Calculated properties

formula; space group; system; functional; remark; result
Ca₃As₂P; P6̄2m; -0.75% uniaxial strain along [0001]; rVV10; -; density of states within about 0.4 eV of the Fermi level 0.089 states/eV per atom
CdPbGe₂P₄; I4̄; -; PBEsol; -; "density of states within about 0.4 eV of the Fermi level 0.204 states/eV per atom; highest zone-centre vibration of the computed cell 369.9 cm⁻¹"
La6As2SbBi3; C2/m; -; LDA; -; density of states within about 0.4 eV of the Fermi level 0.231 states/eV per atom
AgAuNi₁₀; C2/m; -; r2SCAN; -; "density of states within about 0.4 eV of the Fermi level 1.048 states/eV per atom; spin polarisation near the Fermi level -71.62 %; largest spin moment on one atom 0.797 μB"
TaNb₂N₃; P31m; -; vdW-DF2; -; density of states within about 0.4 eV of the Fermi level 0.378 states/eV per atom
Hf₄PbGeAs₆; I4̄2m; -; HSE06; -; "density of states within about 0.4 eV of the Fermi level 0.347 states/eV per atom; highest zone-centre vibration of the computed cell 251.6 cm⁻¹; energy of mixing from Hf2GeAs3 and Hf2PbAs3 in the P-4m2 structure 21.09 meV/atom"
NiPdSi₄; P4/mmm; -; MS0; doubtful; density of states within about 0.4 eV of the Fermi level 0.291 states/eV per atom
Cd₅Sn₃Se₈; R3̄m; +3% biaxial strain in the (0001) plane; PBEsol; -; "density of states within about 0.4 eV of the Fermi level 0.153 states/eV per atom; energy relative to the unstrained cell 11.28 meV/atom; mean in-plane stress, positive in tension 2.506 GPa"